Zr<sub>3</sub>Mo<sub>3</sub>N<sub>4</sub> [R32, rhombohedral], Ti<sub>Zr</sub> defect, 1 in 12; r2SCAN; density of states N(E) averaged over approximately E<sub>F</sub> ± 0.4 eV: 0.485 states/eV per atom
BaPd<sub>4</sub>B [Pnma, orthorhombic], neutral Pd<sub>i</sub> defect, 24-atom cell; AM05; density of states N(E) averaged over approximately E<sub>F</sub> ± 0.4 eV: 0.297 states/eV per atom
CePdSb2 [P4/nmm], neutral Sb vacancy (4-fold site), 32-atom cell; HISS; density of states N(E) averaged over approximately E<sub>F</sub> ± 0.4 eV: 0.657 states/eV per atom
Pd<sub>3</sub>NiCu<sub>2</sub> [P4/mmm, tetragonal]; PBEsol; density of states N(E) averaged over approximately E<sub>F</sub> ± 0.4 eV: 1.044 states/eV per atom; spin polarization near E<sub>F</sub>: -36.40 %; maximum local spin moment: 0.879 μB
Ti<sub>3</sub>Hf<sub>2</sub>C<sub>2</sub>N<sub>3</sub> [R-3m, rhombohedral]; r2SCAN; density of states N(E) averaged over approximately E<sub>F</sub> ± 0.4 eV: 0.313 states/eV per atom
Rh<sub>3</sub>Cu<sub>3</sub>S<sub>8</sub> [R-3m, rhombohedral]; mBEEF; density of states N(E) averaged over approximately E<sub>F</sub> ± 0.4 eV: 0.614 states/eV per atom
Au<sub>7</sub>AgIn<sub>2</sub>Sn<sub>2</sub> [C2/m, monoclinic], Ge<sub>Sn</sub> defect, 1 in 4; r2SCAN; density of states N(E) averaged over approximately E<sub>F</sub> ± 0.4 eV: 0.343 states/eV per atom
ZrNbSe<sub>2</sub>Te<sub>2</sub> [P2/m, monoclinic]; HSE12; density of states N(E) averaged over approximately E<sub>F</sub> ± 0.4 eV: 0.381 states/eV per atom
CeNi<sub>2</sub>Al<sub>3</sub> [P6/mmm, hexagonal]; r2SCAN; density of states N(E) averaged over approximately E<sub>F</sub> ± 0.4 eV: 1.238 states/eV per atom
Zr<sub>6</sub>ZnN [P-1, triclinic]; HISS; density of states N(E) averaged over approximately E<sub>F</sub> ± 0.4 eV: 0.560 states/eV per atom
PtAgCu<sub>6</sub> [P4/mmm, tetragonal], neutral Pt<sub>Ag</sub> defect, 32-atom cell; PBEsol; density of states N(E) averaged over approximately E<sub>F</sub> ± 0.4 eV: 0.315 states/eV per atom
Zr<sub>8</sub>ZnO<sub>9</sub> [R3, rhombohedral], far pair; HSE06; density of states N(E) averaged over approximately E<sub>F</sub> ± 0.4 eV: 0.301 states/eV per atom
Ge2Si5C [P3m1], Ga substituting for Si (site 3 of 5), 5% Ga; rMS-RPBEl; density of states N(E) averaged over approximately E<sub>F</sub> ± 0.4 eV: 0.096 states/eV per atom
Ba3ScNb2O9 [P-3m1], neutral Ba vacancy (site 2 of 2), 45-atom cell; AM05 (remark: doubtful: the average over energy may be far from the value at the Fermi level itself, and can even change the other way); density of states N(E) averaged over approximately E<sub>F</sub> ± 0.4 eV: 0.150 states/eV per atom
Au<sub>5</sub>Ag<sub>2</sub>Zn<sub>5</sub> [C2/m, monoclinic], neutral Zn<sub>Au</sub> defect (next to 2 Ag, 3 Au and 7 Zn), 36-atom cell; optB88-vdW (remark: doubtful); density of states N(E) averaged over approximately E<sub>F</sub> ± 0.4 eV: 0.287 states/eV per atom
Ca2Cu3ZnGa4 [P-4m2], neutral Ga-on-Cu antisite (5-fold site), 30-atom cell; HISS; density of states N(E) averaged over approximately E<sub>F</sub> ± 0.4 eV: 0.314 states/eV per atom